Task: estimate the DFT (PBE) result for Co2AgPd (P-6m2).
Answer: a-axis length 2.700 Å, length of lattice vector c 26.53 Å, ρ 9.876 g/cm³, average nearest-neighbor distance 2.659 Å, shortest Pd nearest-neighbour distance 2.625 Å and first-shell Pd bond distance (max.) 2.700 Å

Q: What does DFT (PBE) give for LaFe9Si4 (No. 140)?
A: The a-axis length is 7.849 Å and the length of lattice vector c is 11.54 Å.